DFT results

At the HSE06@PBE level, ordered Ge0.125Si0.875 in Cm shows a calculated band gap of 0.91 eV.
At the GGA-PBEsol level, Mo5W in P2/m shows a calculated band gap of 0.00 eV.